LDA predicts that rock salt HfN (Fm-3m) has an average DOS within approximately ±0.4 eV of the Fermi level of 0.304 states/eV per atom.
PBEsol gives monoclinic Al4Pt2Co (P2/m) an average DOS within approximately ±0.4 eV of the Fermi level of 0.223 states/eV per atom and an E_mix (ref. Pt3Al4 and Co3Al4, both R-3m) of -12.67 meV per atom.
HISS gives a neutral S-on-C antisite in V2CS2 (P-3m1) (35-atom cell) an average DOS within approximately ±0.4 eV of the Fermi level of 0.291 states/eV per atom.
HSE06 predicts that a neutral C vacancy (next to 2 Nb) in Y2Nb2C3 (P-1) (35-atom cell) has an average DOS within approximately ±0.4 eV of the Fermi level of 0.401 states/eV per atom.